First-principles data

- bare beta-Si₃N₄ (0001), band of the antisymmetric C-H stretch of CH2 bonded to C and N (one mode per cell) at the reacting site after the step Hf(NEtMe)4 → Hf(NEtMe)3* + NEtMe*, slab model with a cell area of 1.5 nm²: DFT (PBEsol) (remark: the product may have lower forms) mean length of the bonds involved in the stretch 1.117 Å
- bare Al(111), band of the Mo-O stretch of O bonded to Mo (one mode per cell) at the reacting site after the step MoOCl4 → MoOCl3* + Cl*, 1.1 nm² cell: DFT (PBEsol) (remark: the product may have lower forms) mean length of the bonds involved in the stretch 1.677 Å
- α-cristobalite SiO2(101) with 4.9 single silanols per nm², band of the antisymmetric C-H stretch of CH3 bonded to Si (2 modes per cell) at the reacting site after the step O-H* + SiMe2(NMe2)2 → O-SiMe(NMe2)2* + CH4, 1.6 nm² cell: rev-vdW-DF2 (remark: the product may have lower forms) mean length of the bonds involved in the stretch 1.103 Å
- AlN(0001) covered by 3/4 ML OH + 1/4 ML H₂O at Al atop sites, band of the O-H stretch of weakly hydrogen-bonded OH bonded to Al (the higher in wavenumber of 2 such; one mode per cell), slab model with a cell area of 1.0 nm²: r2SCAN+rVV10 (remark: the slab has an unscreened polarization field) mean length of the bonds involved in the stretch 0.962 Å, hydrogen-bonding distance r(H···O) 2.43 Å